DFT results

We ran PBE on Ge$_7$C (space group C2/m) and found that its density of states within about 0.4 eV of the Fermi level is 0.116 states/eV per atom. We ran PBE on a neutral Ga vacancy in Ga (space group Cmce) (32-atom cell) and found that its density of states within about 0.4 eV of the Fermi level is 0.316 states/eV per atom. When a substitutional Zn impurity at the Pt site in ZrPtSi$_2$ (space group Pmn2$_1$) (1 in 8) is calculated with PBEsol, the density of states within about 0.4 eV of the Fermi level is 0.348 states/eV per atom. We ran RPBE on a neutral Si vacancy (next to 6 As, 3 Co and 1 Ni) in CoNiSi2As2 (space group R3m) (24-atom cell) and found that its density of states within about 0.4 eV of the Fermi level is 0.473 states/eV per atom. When PtMo3Te5Se3 (space group Pm) is calculated with vdW-DF, the density of states within about 0.4 eV of the Fermi level is 0.341 states/eV per atom. When ordered Sn$_{0.25}$Si$_{0.25}$Ge$_{0.5}$ (space group Pm) is calculated with PW91, the density of states within about 0.4 eV of the Fermi level is 0.069 states/eV per atom. We ran PBEsol on a substitutional Cd impurity at the Cu site in CuInSTe (space group R3m) (1 in 7) and found that its density of states within about 0.4 eV of the Fermi level is 0.288 states/eV per atom. When Cs substituting for Rb in RbCd4As3 (space group R-3m) (1 in 4) is calculated with PBEsol, the density of states within about 0.4 eV of the Fermi level is 0.083 states/eV per atom. When a substitutional Ir impurity at the Rh site in CsCl-type YRh (12.5% Ir) is calculated with PBEsol (remark: doubtful: the k-mesh, or the interpolation on it, may be too coarse), the density of states within about 0.4 eV of the Fermi level is 0.482 states/eV per atom. We ran LDA+SOC on NbMo2WS3Se5 (space group Pm) (remark: doubtful) and found that its density of states within about 0.4 eV of the Fermi level is 0.267 states/eV per atom. When TiTa$_2$N$_3$ (space group I4/mmm) is calculated with WC, the density of states within about 0.4 eV of the Fermi level is 0.412 states/eV per atom. When a neutral Se interstitial in Ti$_2$ZrSSe$_5$ (space group P3m1) (36-atom cell) is calculated with r²SCAN+rVV10 (remark: doubtful), the density of states within about 0.4 eV of the Fermi level is 0.303 states/eV per atom. We ran PBE on ordered ZrGe$_{0.5}$Si$_{1.5}$ (space group C2) and found that its density of states within about 0.4 eV of the Fermi level is 0.337 states/eV per atom. We ran r²SCAN on a substitutional vanadium impurity at the Mo site in MoRu$_3$ (space group P6$_3$/mmc) (16.7% V) and found that its density of states within about 0.4 eV of the Fermi level is 1.004 states/eV per atom. We ran WC on a substitutional Ni impurity at the Cu site in Li$_2$CuSn (space group F$\bar{4}$3m) (25% Ni) (remark: doubtful) and found that its density of states within about 0.4 eV of the Fermi level is 0.344 states/eV per atom. When a substitutional Ga impurity at the Al site (next to 8 Al, 2 Ti and 2 W) in TiWAl$_6$ (space group C2/m) (1 in 18) is calculated with LAK, the density of states within about 0.4 eV of the Fermi level is 0.220 states/eV per atom.